Calculated properties

| formula | symmetry | case | theory | remark | result |
|---|---|---|---|---|---|
| tetragonal Ag2 Cl4 Zn1 | I-4 | neutral Ag-on-Zn antisite defect (Ag_Zn), 35-atom cell | DFT (r2SCAN) | - | net spin magnetic moment per cell 1 μB; maximum site-projected spin moment 0.186 μB |
| BaGa2SiSe6 | P1 | neutral Ga vacancy (site 2 of 2), 30-atom cell | DFT (LDA) | - | net spin magnetic moment per cell 0.986 μB; maximum site-projected spin moment 0.273 μB |
| cubic silver tetracyanoborate | P-43m | Te-for-Ag substitution (Te_Ag), 1 in 4 | vdW-DF-cx | - | net spin magnetic moment per cell 1 μB; maximum site-projected spin moment 0.784 μB |
| geikielite (magnesium metatitanate) | - | Lu-for-Ti substitution (Lu_Ti), 1 in 8 | DFT (r2SCAN) | - | net spin magnetic moment per cell 1 μB; maximum site-projected spin moment 0.117 μB |
| hexagonal Bi2 O6 Sr1 | P6_3/mcm | neutral Bi monovacancy (V_Bi), 36-atom cell | PBEsol+SOC | - | net spin magnetic moment per cell 5.006 μB; maximum site-projected spin moment 0.685 μB; maximum absolute m_orb over all atomic sites 0.003 μB |
| tetragonal zinc aluminum telluride | P-42m | Ni-for-Al substitution (Ni_Al), 1 in 8 | r2SCAN+rVV10 | - | net spin magnetic moment per cell 3 μB; maximum site-projected spin moment 1.309 μB |
| R-niobia | - | P-for-O substitution (P_O) (next to 3 Nb), 1 in 30 | DFT (r2SCAN) | - | net spin magnetic moment per cell 1 μB; maximum site-projected spin moment 0.521 μB |
| tetragonal Ir2 Sn1 U2 | P4/mbm | neutral Sn monovacancy (V_Sn), 30-atom cell | DFT (r2SCAN) | doubtful | net spin magnetic moment per cell 23.43 μB |
| PbPo | Fm-3m | neutral Po-on-Pb antisite, 32-atom cell | DFT (LDA) | doubtful | net spin magnetic moment per cell 0.374 μB; maximum site-projected spin moment 0.085 μB |
| trigonal Ba1 Mg1 O8 Si2 Sr2 | P-3m1 | Ga-for-Si substitution (Ga_Si), 1 in 6 | SOGGA11 | - | net spin magnetic moment per cell 1 μB; maximum site-projected spin moment 0.268 μB |
| trigonal Ca1 F6 Na1 Y1 | P3 | neutral F monovacancy (V_F) (next to 1 Ca, 8 F, 1 Na and 2 Y), 27-atom cell | DFT (r2SCAN) | - | net spin magnetic moment per cell 1 μB; maximum site-projected spin moment 0.170 μB |
| trigonal As4 Ga5 In1 Sb2 | P3m1 | neutral As-on-Ga antisite defect (As_Ga) (site 2 of 5), 36-atom cell | DFT-PBEsol | doubtful | net spin magnetic moment per cell 0.372 μB; maximum site-projected spin moment 0.066 μB |
| tetragonal Al2 Cu1 Li1 Se4 | I-42m | neutral Cu monovacancy (V_Cu), 32-atom cell | vdW-DF2 | doubtful | net spin magnetic moment per cell 0.135 μB; maximum site-projected spin moment 0.066 μB |
| cubic H6 Os1 Sr2 | Fm-3m | Na-for-Sr substitution (Na_Sr), 1 in 8 | DFT-PBEsol | - | net spin magnetic moment per cell 1 μB; maximum site-projected spin moment 0.115 μB |
| rhombohedral calcium nitride hydride | R-3m | neutral H monovacancy (V_H), 28-atom cell | DFT (LDA) | - | net spin magnetic moment per cell 1.003 μB; maximum site-projected spin moment 0.049 μB |
| triclinic Fe1 La2 O6 Sc1 | P-1 | neutral Li interstitial (Li_i), 30-atom cell | DFT (r2SCAN) | not the ground state | net spin magnetic moment per cell 14 μB; maximum site-projected spin moment 3.894 μB |
| rhombohedral Li2 Nb1 O6 Ta1 | R3 | Ti-for-Ta substitution (Ti_Ta), 1 in 4 | PBEsol+U | - | net spin magnetic moment per cell 1 μB; maximum site-projected spin moment 0.170 μB |
| orthorhombic Pd2 Pu1 Si2 | Fmmm | neutral N interstitial (N_i), 30-atom cell | hybrid DFT (HSE06) | - | net spin magnetic moment per cell 0.321 μB; maximum site-projected spin moment 5.089 μB |
| orthorhombic Nb1 O5 V1 | Pnma | Ru-for-Nb substitution (Ru_Nb), 1 in 4 | WC | doubtful: the moment doesn't fit the electron count, so bands are partly filled on this k-mesh | net spin magnetic moment per cell 2.5 μB; maximum site-projected spin moment 1.337 μB |
| Cs2RbInI4 | P2/m | Mg substituting for In, 1 in 4 | r2SCAN+D4 | - | net spin magnetic moment per cell 1 μB; maximum site-projected spin moment 0.599 μB |
| hexagonal Br2 I1 Tl1 | P6_3/mmc | Te-for-I substitution (Te_I), 1 in 8 | DFT-PBEsol | - | net spin magnetic moment per cell 1.001 μB; maximum site-projected spin moment 0.426 μB |
| cubic magnesium silicide | Fm-3m | Ir-for-Mg substitution (Ir_Mg), 1 in 32 | r2SCAN+SOC | doubtful: the moment doesn't fit the electron count, so bands are partly filled on this k-mesh | net spin magnetic moment per cell 1.777 μB; maximum site-projected spin moment 0.572 μB; maximum absolute m_orb over all atomic sites 0.219 μB |
| rhombohedral Bi1 Na1 O6 Zr2 | R3 | Pb-for-Bi substitution (Pb_Bi), 1 in 4 | DFT-PBEsol | - | net spin magnetic moment per cell 1 μB; maximum site-projected spin moment 0.166 μB |
| rhombohedral Bi2 Li1 O6 Ru1 | R3 | neutral Bi monovacancy (V_Bi) (site 1 of 2), 30-atom cell | vdW-DF-cx | not the ground state; doubtful: the moment doesn't fit the electron count, so bands are partly filled on this k-mesh | net spin magnetic moment per cell 3.886 μB; maximum site-projected spin moment 1.013 μB |